Calculated properties

* cubic zirconium mononitride [Fm-3m, cubic], Mg interstitial defect: optB86b-vdW on r2SCAN geometries (remark: not checked against measurements) dissolution energy of Mg, referenced to bulk Mg 8.41 eV
* an extra W atom in amorphous Ta3N5, charge +2, Fermi level at mid-gap, mean over cells' lowest sites: r2SCAN+rVV10 on r2SCAN geometries (remark: not checked against measurements; a learned potential made the glass; charge or spin leaves the guest in some cells; the glass settled further in some cells) heat of solution relative to bulk W -2.95 eV, solution energy with a gas-phase W atom as reference -11.31 eV
* TiAlN2 [I41/amd], interstitial Nb, an ordered alloy: optB86b-vdW on r2SCAN geometries (remark: not checked against measurements; it pushes an atom of Al off its site) dissolution energy of Nb, referenced to bulk Nb 8.30 eV
* hexagonal vanadium aluminium carbide [P63/mmc, hexagonal], Ga at the Al position: RPBE on r2SCAN geometries (remark: not checked against measurements) solution energy of Ga relative to bulk Ga and bulk Al 0.05 eV